Simulation summary

1. AlGaGe4Sb2 [I-4]: HSE06 heat of formation 0.00 eV/atom
2. Hf2CoNi6 [C2/m, monoclinic], (001)-oriented surface, d_slab = 17.8 Å: optPBE-vdW net magnetic moment μ 0.08 μB/atom